DFT results

hydrogenated a-SiCN containing 39 atom % H (Si36N22C28H54 supercell), reaction Si-C + H2S → Si-SH + H-C of one molecule with one Si-C bond, at one 1.9 Å bond picked as typical, with the attacked Si bonded to 1 N and 3 C, and the leaving C to 1 H and 3 Si at angles of 104°, 110° and 121° to the bond, with the molecule beside it, before it reacts; r2SCAN+rVV10 (remark: the glass is a bond-switching model); Si···C separation of the attacked centre and the leaving atom: 1.90 Å; r(Si_attacked–S_molecule): 3.29 Å; S(molecule)–H(transferred) distance: 1.34 Å; separation between the departing carbon and the hydrogen being transferred: 3.03 Å